Mn3Fe4 in R3m, #160, Ru atom occupying a Fe lattice site (Ru_Fe) (site 1 of 4), 6.25% Ru | PBEsol+DMFT (remark: not the ground state) | largest lasting moment of a d shell in the paramagnet: 3.394 μB | largest instantaneous moment of a d shell: 3.596 μB
CdZn4Se3Te2(010) surface in Imm2, #44, 6.3 Å film | N12-SX | ionization energy: 5.34 eV